Formula, Symmetry, System, Theory, Remark, Result
cubic NbZrBaNaO6, F-43m, cell parameters taken from NaSrZrNbO6, DFT-LDA, -, calculated electronic band gap 2.40 eV
AlNbC2, P63mc, -, WC, -, harmonic average of the effective mass of holes over crystal directions 0.718 mₑ
Ge3Sn, Cmmm, -, DFT (PBEsol), without LO-TO splitting, maximum zone-center phonon frequency (no LO-TO splitting) 186 cm⁻¹
Sn2GeSiO8, Cmmm, -, DFT (PBEsol), -, harmonic average of the effective mass of holes over crystal directions 1.362 mₑ; VRH shear modulus G 116.6 GPa; E_Hill 298.4 GPa; Poisson's ratio (Hill) 0.280; v_L (polycrystal) 7.826 km s⁻¹